Calculated properties

a-SiO2 with 4.1 surface OH sites per nm², etch step (*O)2Si(OH)2 + H2O(g) → (*O)Si(OH)3 + *OH (H2O breaking the Si-O back bond, with a neighbouring group of the surface as the proton's relay; once the site has reacted with 1 H2O), at the Si that starts bonded to O at 1.61, O at 1.63, O at 1.63 and O at 1.63 Å, whose 1.63 Å bond breaks, 1.45 nm² cell; r2SCAN+rVV10 (remark: this method missed its lab check on barriers; one patch of a glass that a learned potential made; one site of one small amorphous model; the surface is metastable, as it has a lower form); energy barrier from the adsorbed reactants to the transition state: 1.87 eV; barrier height relative to the separated reactants: 1.10 eV; activation energy of the reverse reaction: 1.44 eV
dimer-reconstructed Si(100)-(2×1) surface with each dimer atom capped by one H, etch step (*Si)2(*SiH)SiH + HCl(g) → (*Si)2SiHCl + *SiH2 (HCl breaking the Si-Si dimer bond), 1.18 nm² cell; r2SCAN+rVV10 (remark: this method missed its lab check on barriers); intrinsic activation energy (relative to the adsorbed reactant): 1.31 eV; TS energy relative to separated reactants: 1.18 eV; Ea,rev: 2.12 eV; Ea,overall (largest rise from any state to a later one): 1.31 eV